First-principles data

Q: What does DFT-PBEsol give for an As(Ge) center in Y4Ge3 [I-43d, no. 220] (16.7% As doping)?
A: The density of states within about 0.4 eV of the Fermi level is 0.591 states/eV per atom.

Task: estimate the DFT-PBE result for a (110) film of ScInN2 (about 9 Å thick ({100} on the underlying cubic axes)) (remark: doubtful: the gap is so narrow that the bands may be crossed or inverted).
Answer: theoretical band gap 0.14 eV